Computed values

We ran HSE06 on Mg on In's site next to Ti on In's site in bixbyite In2O3 in Ia-3 (charge +1, spin 1/2, on the In site with 6 O at a mean 2.18 Å and the In site with 6 O at a mean 2.19 Å, about C1 symmetry, nucleus: In with 6 O at 2.10 to 2.48 Å, 4.6 Å from the atom with the most spin) (remark: a lower, rearranged state exists; the isotropic part lacks core polarization) and found that its ¹¹⁵In HFC tensor principal value closest to zero is -77.4 MHz, its intermediate-magnitude principal value of the ¹¹⁵In hyperfine tensor is -85.1 MHz and its A(¹¹⁵In) principal value (largest in magnitude) is -85.6 MHz.